Simulation summary

ordered CdGe0.5Si0.5O3 in R3, No. 146
functional: DFT-HSE06
calculated band gap: 3.81 eV

WC-type NbN in P-6m2, -1.5% biaxial strain in the (0001) plane
functional: MACE-MPA-0 (machine-learned potential)
energy relative to the unstrained cell: 12.22 meV/atom
mean in-plane stress, positive in tension: -12.26 GPa

BaCaTi2O6 in P4mm, +1% biaxial strain in the (001) plane
functional: MACE-MPA-0 (machine-learned potential)
volume: 12.9 Å³/atom

PbSi5N8 in Pm, No. 6
functional: DFT-PBE
energy of formation: -0.55 eV/atom

Ga3PNSb in Cm
functional: DFT-PBEsol
density: 5.494 g/cm³
mean distance to the nearest neighbour: 2.151 Å
lattice constant a: 12.56 Å
lattice constant b: 3.726 Å
lattice constant c: 5.361 Å
β of the conventional cell: 115.1 °

Sc2NbVAl4Sb4 in C222, No. 21, +1.6% biaxial strain in the (010) plane
functional: DFT-PBE
density of states within about 0.4 eV of the Fermi level: 0.546 states/eV per atom

Ni3O4 in I4_1/amd, No. 141, on the lattice of Mn3O4
functional: HSEsol
largest spin moment on one atom: 1.690 μB

Cu2CdGeO4 in P-3m1, No. 164
functional: DFT-PBE
volume: 13.8 Å³/atom